Simulation summary

| Formula | Space group | Case | Theory | Remark | Result |
|---|---|---|---|---|---|
| Pb2SnSe3 | P-3m1 | - | PW91 | without LO-TO splitting | maximum zone-center phonon frequency (no LO-TO splitting) 149 1/cm |
| L21 FeCo<sub>2</sub>Ge | - | at 7.5 GPa | DFT-PBE | - | cell volume per atom 11.4 A^3/atom |